DFT results

Formula & Symmetry & Case & Theory & Refractive index at 589 nm (for photon energies below the direct gap) & Double refraction at 589 nm (if that is longer than the direct-gap wavelength) \\
\hline
cesium antimony bromide & No. 164 & gap: G0W0, wavelength: 589, thickness: 500 & r2SCAN+rVV10 with independent particles and G0W0's gap, at 589 nm & 2.19 & 0.008 \\
Nb$_{9}$O$_{21}$(AsO$_{4}$) & No. 82 & gap: HSE06, wavelength: 589, thickness: 500 & r2SCAN with independent particles and HSE06's gap, at 589 nm & 2.25 & 0.020 \\
TiMoO4F2 & P21/m & gap: HSE06, wavelength: 589, thickness: 500 & r2SCAN+rVV10 with independent particles and HSE06's gap, at 589 nm & 2.22 & 0.210 \\